DFT results

zincblende AlAs (space group F-43m), Fe_Al center, neutral, 5 unpaired electrons by DFT (r2SCAN) => distance from Fe to As (the 4 nearest As) 2.44 Å, stretching force constant between Fe and As (the 4 nearest As) 5.3 eV/Å²
zincblende AsGa (space group F-43m), Fe_Ga center, neutral, 5 unpaired electrons by DFT (r2SCAN) => distance from Fe to As (the 4 nearest As) 2.43 Å, stretching force constant between Fe and As (the 4 nearest As) 5.5 eV/Å²
cubic BAs (space group F-43m), Fe on B's site, charge +1 by DFT (PBEsol) (remark: from a small supercell, whose images affect the defect strongly) => distance from Fe to As (the 4 nearest As) 2.20 Å, stretching force constant between Fe and As (the 4 nearest As) 12.9 eV/Å²